According to DFT-PBEsol, SrAu<sub>2</sub>Sn (R-3m, No. 166) has a frequency of the lowest Γ-point optical mode (negative values denote imaginary frequencies) of 50.18 cm⁻¹, a ρ<sub>ph</sub>(300 K) in the ab plane of 21.63 μΩ-cm, a c-axis resistivity due to electron-phonon scattering at room temperature of 148.0 μΩ-cm, an electron-phonon coupling parameter of 0.965 and a 300 K electron mean free path of 5.308 nm.

When TiO2 (phase not stated) is measured, the band gap is 3.22 eV. At the hybrid DFT (HSE06) level, ramsdellite TiO<sub>2</sub> (Pnma, No. 62) shows a theoretical E<sub>gap</sub> of 4.14 eV.

At the PET-MAD-S 1.6 (machine-learned potential) level, ordered CuIn<sub>0.5</sub>Al<sub>0.5</sub>Se<sub>0.5</sub>S<sub>1.5</sub> (P1, No. 1) shows a formation enthalpy of -0.78 eV atom⁻¹.

According to vdW-DF3-opt2, Zr<sub>3</sub>Sb<sub>2</sub>O<sub>3</sub> (Cmcm, No. 63) has a theoretical E<sub>gap</sub> of 0.00 eV.

According to mTASK, PVO<sub>4</sub> (I4<sub>1</sub>/amd, No. 141) has a theoretical E<sub>gap</sub> of 0.00 eV.

According to PET-MAD-S 1.6 (machine-learned potential), Sr3SbBr3 (Pm-3m) (remark: without LO-TO splitting) has a highest optical phonon frequency at Γ of 165 cm⁻¹.

According to MACE-MPA-0 (machine-learned potential), Pb<sub>4</sub>Zr<sub>3</sub>O<sub>10</sub> (I4/mmm, No. 139) has a cell volume per atom of 15.4 Å^3/atom.

At the PET-MAD-S 1.6+D3(BJ) (machine-learned potential) level, SrAlGaPo<sub>4</sub> (I222, No. 23) shows a frequency of the lowest Γ-point optical mode (negative values denote imaginary frequencies) of 35.13 cm⁻¹.

At the r²SCAN+SOC level, Zr4FeNi (P4/mmm) shows a magnetization M of 0.21 μ_B/atom.

According to hybrid DFT (HSE06), Sc2TeS (R3m) has a cell volume per atom of 20.8 Å^3/atom.

According to DFT (r2SCAN), TaRu<sub>5</sub>Si<sub>4</sub> (P4/mmm, No. 123) (-0.75% (110) biaxial strain) (remark: doubtful) has a strain-induced change in total energy of 1.802 meV atom⁻¹.

At the PET-OMat-S (machine-learned potential) level, Ca<sub>2</sub>RhPt<sub>3</sub> (R-3m, No. 166) shows a cell volume per atom of 18.7 Å^3/atom.

At the rVV10 level, As<sub>3</sub>PS<sub>6</sub> (Pm, No. 6) shows a frequency of the lowest Γ-point optical mode (negative values denote imaginary frequencies) of 49.22 cm⁻¹.

According to DFT-PBEsol, ZrWAg (P4/nmm, No. 129) has a cell volume per atom of 17.8 Å^3/atom.

According to DFT (r2SCAN), AlB<sub>2</sub>As<sub>3</sub> (I-4m2, No. 119) (P = 10 GPa) (remark: without LO-TO splitting) has a highest optical phonon frequency at Γ of 710 cm⁻¹.

According to r²SCAN+D3(BJ), Hf<sub>3</sub>S<sub>2</sub>Se<sub>2</sub>Te<sub>2</sub> (P3m1, No. 156) (remark: without LO-TO splitting) has a highest optical phonon frequency at Γ of 294 cm⁻¹.

At the MACE-MPA-0 (machine-learned potential) level, Cs2RbNi3H9 (R-3m) shows a cell volume per atom of 13.6 Å^3/atom.

At the SG4 level, La<sub>3</sub>Bi<sub>2</sub>Se (Immm, No. 71) shows a N(E) within ~0.2 eV of E<sub>F</sub> of 0.372 states/eV per atom.

According to AM05, CsNa<sub>2</sub>CuO<sub>2</sub> (I4/mmm, No. 139) has an electron effective mass of 0.52 m_0.

According to DFT-PBEsol, Sr<sub>2</sub>CoO<sub>2</sub>Cl<sub>2</sub> (I4/mmm, No. 139) has a frequency of the lowest Γ-point optical mode (negative values denote imaginary frequencies) of -53.32 cm⁻¹.

At the hybrid DFT (HSE06) level, La2CuSi (Pmmm) shows a N(E) within ~0.2 eV of E<sub>F</sub> of 0.502 states/eV per atom, a Voigt–Reuss–Hill shear modulus of 23.32 GPa, a VRH Young's modulus of 61.37 GPa, a Poisson's ratio (Hill) of 0.316, a longitudinal sound velocity v<sub>l</sub> (polycrystalline) of 3.773 km s⁻¹ and a v<sub>t</sub> (polycrystal) of 1.957 km s⁻¹.

At the vdW-DF-cx level, CsMg4PAs2 (P4/mmm) (at 3 GPa) shows a frequency of the lowest Γ-point optical mode (negative values denote imaginary frequencies) of 69.44 cm⁻¹.

According to DFT-PBEsol, SbInS<sub>3</sub> (P2<sub>1</sub>/m, No. 11) has a static ε<sub>r</sub> of 47.5.

According to HSE03, ordered Sr<sub>0.5</sub>Ca<sub>0.5</sub>Sn<sub>2</sub>Se<sub>3</sub> (C2/m, No. 12) (remark: doubtful: the cells may differ in a second way, such as a distortion that only some of them made, so their differences needn't come from the stated change) has a theoretical E<sub>gap</sub> of 0.86 eV.